Q: What does PBE0-D3(BJ)/SMD//B3LYP-D4 give for the aqueous cleavage of the Si-O bond of Si(CH3)-O at a corner of the cage Si4O6, whose other corners bear H (a cluster model of a low-k organosilicate) by water (direct reaction in pure water with 3 more waters included explicitly, no intermediate adduct) (remark: this method missed its lab check)?
A: The Gibbs energy of activation at 25 °C taken as the largest increase from the reactants or any preceding minimum is 79.8 kJ mol⁻¹ and the log10 of the reaction rate per bond in 1/s from the Eyring equation for pure water at 25 °C is -1.2.

Task: estimate the LC-ωPBE-D3(BJ)/SMD//B3LYP-D4 result for HCl-mediated Si–N bond cleavage in the Si(NH2)3-NHSiH3 cluster model of SiN_x in water (reactants plus 3 explicit H2O, preformed etchant complex conc. 1 M, associative mechanism) (remark: this method missed its lab check; probably overstates the barrier, as another protonated group would leave first; ωB97M-V's Si-N barriers are far below those from measured etch rates).
Answer: effective activation Gibbs energy at 25 °C (maximum rise above the lowest preceding minimum, reactants and off-path minima included) 141.0 kJ mol⁻¹ and log₁₀(k_TST/s⁻¹) per bond (25 °C, [preassociated etchant] = 1 M) -11.9

Q: What does ωB97M-V/C-PCM//B3LYP-D4 give for HF-mediated Si–O bond scission in the SiO2 model cluster Si(OSiH3)(OH)2-OSiH3 in water (1 further explicit water, etchant at 1 mol/L, associative path) (remark: this method missed its lab check)?
A: The Gibbs energy of activation at 25 °C taken as the largest increase from the reactants or any preceding minimum is 85.6 kJ mol⁻¹ and the log10 of the per-bond transition state theory rate in s⁻¹ at 25 °C in 1 M etchant is -2.2.

Q: What does PBE0-D3(BJ)/SMD//B3LYP-D4 give for aqueous-phase rupture of the Sn–O linkage by HF in a tin-oxo photoresist modeled as the cluster Sn(OH)3-OSn(OH)2CH3 (3 additional explicit H₂O, etchant at 1 mol L⁻¹, path starting with binding of the new group at the metal center) (remark: this method missed its lab check; rough, as its top isn't a saddle; the metal has fewer neighbors than in many solids, so may react far more easily than its film; the metal may hold too few waters; ωB97M-V's barriers on metals are below measured ones; forms with a further bridge, which can be much lower, were left out)?
A: The Gibbs energy of activation at 25 °C taken as the largest increase from the reactants or any preceding minimum is 33.4 kJ mol⁻¹ and the log10 of the per-bond transition state theory rate in s⁻¹ at 25 °C in 1 M etchant is 6.9.

Task: estimate the ωB97M-V/C-PCM//B3LYP-D4 result for HF-mediated Si–N bond cleavage in the Si(NHSiH3)(OH)2-NHSiH3 cluster model of SiN_x in water (explicit solvation by 3 further H2O, 1 mol dm⁻³ etchant, associative mechanism as an alternative to the lowest route found) (remark: this method missed its lab check; ωB97M-V's Si-N barriers are far below those from measured etch rates).
Answer: Gibbs energy of activation at 25 °C taken as the largest increase from the reactants or any preceding minimum 60.8 kJ mol⁻¹

Q: What does DLPNO-CCSD(T)/CBS//B3LYP-D4 plus ωB97M-V/SMD solvation give for Si-Si scission by H2O(l) (Si model cluster: Si(SiH3)(OH)F-SiH3) (3 additional explicit water molecules, pure water, associative pathway, not the lowest one found) (remark: this method missed its lab check)?
A: The Gibbs energy of activation at 25 °C taken as the largest increase from the reactants or any preceding minimum is 97.1 kJ mol⁻¹.

Task: estimate the ωB97M-V/SMD//B3LYP-D4 result for neutral Si–O bond hydrolysis in Si(OSiH3)3–OH (SiO2 cluster model) in water (associative reaction in pure water with 3 more waters included explicitly) (remark: this method missed its lab check).
Answer: Gibbs energy of activation at 25 °C taken as the largest increase from the reactants or any preceding minimum 81.7 kJ mol⁻¹ and log10 of the reaction rate per bond in 1/s from the Eyring equation for pure water at 25 °C -1.5

Task: estimate the ωB97M-V/C-PCM//B3LYP-D4 result for Si–O bond cleavage in the silicon cluster model SiH2(SiH3)-OH by HF in aqueous solution (associative pathway, 3 additional explicit waters, etchant concentration 1 mol/L) (remark: this method missed its lab check).
Answer: Gibbs energy of activation at 25 °C taken as the largest increase from the reactants or any preceding minimum 65.3 kJ mol⁻¹ and log10 of the per-bond transition state theory rate in s⁻¹ at 25 °C in 1 M etchant 1.4

Q: What does ωB97M-V/C-PCM//B3LYP-D4 give for the aqueous cleavage of the Si-O bond of Si(CH3)2(OH)-OSi(OH)3 (a cluster model of a low-k organosilicate) by OH⁻ (3 further explicit waters, etchant at 1 mol/L, associative path) (remark: this method missed its lab check)?
A: The Gibbs energy of activation at 25 °C taken as the largest increase from the reactants or any preceding minimum is 83.1 kJ mol⁻¹ and the log10 of the per-bond transition state theory rate in s⁻¹ at 25 °C in 1 M etchant is -1.8.

Q: What does ωB97M-V/C-PCM//B3LYP-D4 give for F⁻-mediated splitting of Ge(SiH3)3-SiH3 (SiGe model cluster) at its Ge–Si bond under aqueous conditions (extra explicit H2O: 3, etchant: 1 mol/L, pathway: direct, no adduct) (remark: this method missed its lab check; ωB97M-V's barriers for Ge and SiGe are far above those from measured etch rates)?
A: The Gibbs energy of activation at 25 °C taken as the largest increase from the reactants or any preceding minimum is 180.9 kJ mol⁻¹ and the log10 of the per-bond transition state theory rate in s⁻¹ at 25 °C in 1 M etchant is -18.9.

Q: What does ωB97M-V/C-PCM//B3LYP-D4 give for the aqueous oxidation of the Ga-P bond of Ga(OH)2(H2O)-PH2 (a cluster model of GaP) by HO2⁻ (3 further explicit waters, etchant at 1 mol/L, an alternative to the lowest path found, multistep oxidation) (remark: this method missed its lab check; probably too high, as this functional overestimates saddles with a long O-O bond; the metal has fewer neighbors than in many solids, so may react far more easily than its film; the metal may hold too few waters; ωB97M-V's barriers on metals are below measured ones)?
A: The Gibbs energy of activation at 25 °C taken as the largest increase from the reactants or any preceding minimum is 117.3 kJ mol⁻¹.

Task: estimate the DLPNO-CCSD(T)/CBS//B3LYP-D4 plus ωB97M-V/SMD solvation result for Si-N bond breaking by acid hydrolysis (H3O⁺ in water, Si3N4 cluster model Si(NH2)2F-NHSiH3) (associative pathway, 3 additional explicit waters, etchant concentration 1 mol/L) (remark: this method missed its lab check; probably overstates the barrier, as another protonated group would leave first; ωB97M-V's Si-N barriers are far below those from measured etch rates).
Answer: Gibbs energy of activation at 25 °C taken as the largest increase from the reactants or any preceding minimum 43.7 kJ mol⁻¹ and log10 of the per-bond transition state theory rate in s⁻¹ at 25 °C in 1 M etchant 5.1

Task: estimate the PBE0-D3(BJ)/SMD//B3LYP-D4 result for the Si-N bond-breaking reaction in wet etching of silicon nitride by aqueous F⁻ (cluster model Si(NH2)2F-NH2) (associative pathway, 3 additional explicit waters, etchant concentration 1 mol/L) (remark: this method missed its lab check; ωB97M-V's Si-N barriers are far below those from measured etch rates).
Answer: Gibbs energy of activation at 25 °C taken as the largest increase from the reactants or any preceding minimum 89.0 kJ mol⁻¹ and log10 of the per-bond transition state theory rate in s⁻¹ at 25 °C in 1 M etchant -2.8

Q: What does r2SCAN-D4/SMD//B3LYP-D4 give for the aqueous cleavage of the B-N bond of B(OH)2-NHSiH3 (a cluster model of SiBN) by H3PO4 (3 further explicit waters, etchant at 1 mol/L, associative path) (remark: this method missed its lab check)?
A: The Gibbs energy of activation at 25 °C taken as the largest increase from the reactants or any preceding minimum is 47.0 kJ mol⁻¹ and the log10 of the per-bond transition state theory rate in s⁻¹ at 25 °C in 1 M etchant is 4.6.

Task: estimate the ωB97M-V/SMD//B3LYP-D4 result for cleavage of the Si–O bond in Si(CH3)3-OSiH3, a molecular model of low-k organosilicate glass, by aqueous H3PO4 + H3O⁺ (1 M pre-complexed etchant, +3 explicit H2O, direct reaction, no adduct formed) (remark: this method missed its lab check).
Answer: Gibbs energy of activation at 25 °C taken as the largest increase from the reactants or any preceding minimum 84.3 kJ mol⁻¹ and log₁₀(k_TST/s⁻¹) per bond (25 °C, [preassociated etchant] = 1 M) -2.0

Q: What does LC-ωPBE-D3(BJ)/SMD//B3LYP-D4 give for the aqueous reaction Si(NHSiH3)(OSiH3)(OH)-NHSiH3 + H2O (Si-N bond cleavage, silicon oxynitride cluster model) (associative reaction in pure water with 3 more waters included explicitly) (remark: this method missed its lab check; ωB97M-V's Si-N barriers are far below those from measured etch rates)?
A: The Gibbs energy of activation at 25 °C taken as the largest increase from the reactants or any preceding minimum is 84.6 kJ mol⁻¹ and the log10 of the reaction rate per bond in 1/s from the Eyring equation for pure water at 25 °C is -2.0.

Task: estimate the ωB97M-V/SMD//B3LYP-D4 result for the aqueous cleavage of the Si-Ge bond of SiH2(OH)-Ge(SiH3)3 (a cluster model of SiGe) by F⁻ (3 further explicit waters, etchant at 1 mol/L, an alternative to the lowest path found, direct path with no adduct) (remark: this method missed its lab check; ωB97M-V's barriers for Ge and SiGe are far above those from measured etch rates).
Answer: Gibbs energy of activation at 25 °C taken as the largest increase from the reactants or any preceding minimum 76.3 kJ mol⁻¹

Task: estimate the ωB97M-V/SMD//B3LYP-D4 result for the aqueous cleavage of the Si-O bond of Si(CH2SiH3)(OH)2-OSiH3 (a cluster model of a low-k film or a silane's monolayer) by water (3 further explicit waters, in pure water, associative path) (remark: this method missed its lab check).
Answer: Gibbs energy of activation at 25 °C taken as the largest increase from the reactants or any preceding minimum 102.1 kJ mol⁻¹ and log10 of the reaction rate per bond in 1/s from the Eyring equation for pure water at 25 °C -5.1

Task: estimate the DLPNO-CCSD(T)/CBS//B3LYP-D4 plus ωB97M-V/SMD solvation result for Si–N bond cleavage by aqueous HF2⁻ in the silicon nitride cluster model Si(NH2)2(OH)-NH2 (associative pathway, 3 additional explicit waters, etchant concentration 1 mol/L) (remark: this method missed its lab check; ωB97M-V's Si-N barriers are far below those from measured etch rates).
Answer: Gibbs energy of activation at 25 °C taken as the largest increase from the reactants or any preceding minimum 40.4 kJ mol⁻¹ and log10 of the per-bond transition state theory rate in s⁻¹ at 25 °C in 1 M etchant 5.7

Task: estimate the ωB97M-V/C-PCM//B3LYP-D4 result for the aqueous oxidation of the Si-H bond of SiH(SiH3)2-H (a cluster model of silicon) by H2O2 with F⁻ (3 further explicit waters, etchant at 1 mol/L, its parts already together, an alternative to the lowest path found, multistep oxidation) (remark: this method missed its lab check).
Answer: Gibbs energy of activation at 25 °C taken as the largest increase from the reactants or any preceding minimum 127.7 kJ mol⁻¹

Q: What does PBE0-D3(BJ)/SMD//B3LYP-D4 give for rupture of the silicon–oxygen bond of the low-k organosilicate model compound Si(OSiH3)2(CH3)-OSiH3 by the H2PO4⁻ anion in an aqueous medium (associative pathway, 3 additional explicit waters, etchant concentration 1 mol/L) (remark: this method missed its lab check)?
A: The Gibbs energy of activation at 25 °C taken as the largest increase from the reactants or any preceding minimum is 74.7 kJ mol⁻¹ and the log10 of the per-bond transition state theory rate in s⁻¹ at 25 °C in 1 M etchant is -0.3.

Q: What does ωB97M-V/SMD//B3LYP-D4 give for Si(OH)3–OSiH3 + H3O⁺(aq) (Si–O acid hydrolysis, SiO2 cluster model) (no further explicit waters, etchant at 1 mol/L, associative path) (remark: this method missed its lab check; with so few waters the separated reactants lie too high, so the etchant seems too reactive)?
A: The Gibbs energy of activation at 25 °C taken as the largest increase from the reactants or any preceding minimum is 76.2 kJ mol⁻¹, the log10 of the per-bond transition state theory rate in s⁻¹ at 25 °C in 1 M etchant is -0.6 and the log10 of the bimolecular Eyring rate constant per bond (L mol⁻¹ s⁻¹, 25 °C, dilute limit) is -0.6.

Q: What does LC-ωPBE-D3(BJ)/SMD//B3LYP-D4 give for HF-mediated Si–O bond scission in the SiO2 model cluster Si(OH)3-OSiH3 in water (1 further explicit water, etchant at 1 mol/L, associative path) (remark: this method missed its lab check)?
A: The Gibbs energy of activation at 25 °C taken as the largest increase from the reactants or any preceding minimum is 78.0 kJ mol⁻¹ and the log10 of the per-bond transition state theory rate in s⁻¹ at 25 °C in 1 M etchant is -0.9.

Q: What does LC-ωPBE-D3(BJ)/SMD//B3LYP-D4 give for the aqueous cleavage of the Si-O bond of Si(CH3)3-OSi(OH)3 (a cluster model of a silylated oxide or low-k film) by acetic acid (3 further explicit waters, etchant at 1 mol/L, associative path) (remark: this method missed its lab check)?
A: The Gibbs energy of activation at 25 °C taken as the largest increase from the reactants or any preceding minimum is 122.2 kJ mol⁻¹ and the log10 of the per-bond transition state theory rate in s⁻¹ at 25 °C in 1 M etchant is -8.6.

Task: estimate the ωB97M-V/SMD//B3LYP-D4 result for the aqueous cleavage of the Si-N bond of SiF3-N(SiH3)2 (a cluster model of silicon nitride) by F⁻ with NH4⁺ (3 further explicit waters, etchant at 1 mol/L, its parts already together, associative path) (remark: this method missed its lab check; ωB97M-V's Si-N barriers are far below those from measured etch rates).
Answer: Gibbs energy of activation at 25 °C taken as the largest increase from the reactants or any preceding minimum 39.4 kJ mol⁻¹ and log₁₀(k_TST/s⁻¹) per bond (25 °C, [preassociated etchant] = 1 M) 5.9

Q: What does r2SCAN-D4/SMD//B3LYP-D4 give for the Si–O bond-breaking reaction of HF with the aluminum silicate cluster Si(OH)3-OAl(OH)2(H2O) in water (explicit solvation by 3 further H2O, 1 mol dm⁻³ etchant, associative mechanism as an alternative to the lowest route found) (remark: this method missed its lab check; the metal has fewer neighbors than in many solids, so may react far more easily than its film; the metal may hold too few waters; forms with a further bridge, which can be much lower, were left out)?
A: The Gibbs energy of activation at 25 °C taken as the largest increase from the reactants or any preceding minimum is 63.7 kJ mol⁻¹.

Task: estimate the r2SCAN-D4/SMD//B3LYP-D4 result for Si-O bond cleavage in Si(OH)3-OH by HF in aqueous solution (1 further explicit water, etchant at 1 mol/L, an alternative to the lowest path found, associative path) (remark: this method missed its lab check).
Answer: Gibbs energy of activation at 25 °C taken as the largest increase from the reactants or any preceding minimum 71.9 kJ mol⁻¹

Task: estimate the LC-ωPBE-D3(BJ)/SMD//B3LYP-D4 result for the aqueous cleavage of the Si-O bond of Si(OH)3-OAl(OH)3⁻ (a cluster model of a silicate of Al) by F⁻ (associative pathway, 3 additional explicit waters, etchant concentration 1 mol/L) (remark: this method missed its lab check; continuum solvation is poor at so high a charge; the metal has fewer neighbors than in many solids, so may react far more easily than its film; the metal may hold too few waters; forms with a further bridge, which can be much lower, were left out).
Answer: Gibbs energy of activation at 25 °C taken as the largest increase from the reactants or any preceding minimum 108.9 kJ mol⁻¹ and log10 of the per-bond transition state theory rate in s⁻¹ at 25 °C in 1 M etchant -6.3

Q: What does ωB97M-V/SMD//B3LYP-D4 give for H3PO4-mediated Ge–Si bond scission in the SiGe model cluster Ge(SiH3)(OH)2-SiH3 in water (plus 3 explicit H2O, etchant conc. 1 M, proceeding directly with no adduct on a path other than the lowest found) (remark: this method missed its lab check; ωB97M-V's barriers for Ge and SiGe are far above those from measured etch rates)?
A: The Gibbs energy of activation at 25 °C taken as the largest increase from the reactants or any preceding minimum is 164.7 kJ mol⁻¹.

Q: What does r2SCAN-D4/SMD//B3LYP-D4 give for the aqueous cleavage of the Ge-H bond of Ge(SiH3)3-H (a cluster model of SiGe) by HF (3 further explicit waters, etchant at 1 mol/L, direct path with no adduct) (remark: this method missed its lab check; ωB97M-V's barriers for Ge and SiGe are far above those from measured etch rates)?
A: The Gibbs energy of activation at 25 °C taken as the largest increase from the reactants or any preceding minimum is 134.9 kJ mol⁻¹ and the log10 of the per-bond transition state theory rate in s⁻¹ at 25 °C in 1 M etchant is -10.8.

Q: What does DLPNO-CCSD(T)/CBS//B3LYP-D4 plus ωB97M-V/SMD solvation give for the aqueous cleavage of the Si-Si bond of Si(SiH3)(PH2)(OH)-SiH3 (a cluster model of silicon with phosphorus) by F⁻ (explicit solvation by 3 further H2O, 1 mol dm⁻³ etchant, associative mechanism as an alternative to the lowest route found) (remark: this method missed its lab check)?
A: The Gibbs energy of activation at 25 °C taken as the largest increase from the reactants or any preceding minimum is 72.5 kJ mol⁻¹.

Q: What does PBE0-D3(BJ)/SMD//B3LYP-D4 give for the aqueous cleavage of the Sn-O bond of Sn(OH)3-OIn(OH)2(H2O) (a cluster model of an oxide of In, Ga, Zn or Sn, such as IGZO or ITO) by oxalic acid (3 additional explicit H₂O, etchant at 1 mol L⁻¹, path starting with binding of the new group at the metal center) (remark: this method missed its lab check; the metal has fewer neighbors than in many solids, so may react far more easily than its film; the metal may hold too few waters; ωB97M-V's barriers on metals are below measured ones; forms with a further bridge, which can be much lower, were left out)?
A: The Gibbs energy of activation at 25 °C taken as the largest increase from the reactants or any preceding minimum is 62.6 kJ mol⁻¹ and the log10 of the per-bond transition state theory rate in s⁻¹ at 25 °C in 1 M etchant is 1.8.